DFT (r2SCAN) run on La5OSn3 (P6_3/mcm) finished: permittivity at 633 nm (ε1) = 9.3, permittivity at 633 nm (ε2) = 14
DFT (r2SCAN) run on BaZnAl2 (R-3m) finished: permittivity at 633 nm (ε1) = 2.0, permittivity at 633 nm (ε2) = 21
DFT (r2SCAN) run on Ge3Hf3Zr2 (P6_3/mcm) finished: permittivity at 633 nm (ε1) = 9.4, permittivity at 633 nm (ε2) = 23
DFT (r2SCAN) run on D022 Pt3V finished: permittivity at 633 nm (ε1) = 1.6, permittivity at 633 nm (ε2) = 34